crystal  system  method  remark  result
oxygen vacancy near the a-HfO2/a-InGa3Zn2O8 interface  d = 4.0 Å from interface 2 into a-InGa3Zn2O8, first shell 1 Ga / 3 In  TASK  one site in one model; the glass itself may hold the carrier; includes a wider rearrangement of the stack; not converged with the cell's size; a lower structure may be missing; the same calculation in HSE06 missed its lab check  Fermi level above the amorphous InGa3Zn2O8 VBM at which charge states +2 and 0 have equal formation energy 2.02 eV
W_Ga point defect close to the interface of amorphous Al2O3 on amorphous InGa3Zn2O8  6.3 Å from interface 1 on the amorphous InGa3Zn2O8 side  HSE06  one site in one model; the glass itself may hold the carrier; includes a wider rearrangement of the stack; this method missed its lab check  Fermi level above the amorphous InGa3Zn2O8 VBM at which charge states +3 and +2 have equal formation energy 2.22 eV